## perovskite sodium metaantimonate(1 0 0) surface
band alignment in G0W0 (on r2SCAN's bands) results
remark: about 1.3 eV less on a face of like energy
G_0W_0 min(CBO, VBO) vs. rutile TiO2: 0.08 eV